First-principles data

the reaction Al(CH3CH(CH2)CH3)3F* + TaF4* → Al(CH3CH(CH2)CH3)2F* + Ta(CH3CH(CH2)CH3)F4* on Al-terminated Al3Ta(110) was studied in r²SCAN+rVV10//rev-vdW-DF2 (remark: the same calculation in rev-vdW-DF2 missed its lab check; the barrier may be too low, as DFT didn't follow the whole path), where its activation barrier from the separately adsorbed reactants equals 1.29 eV.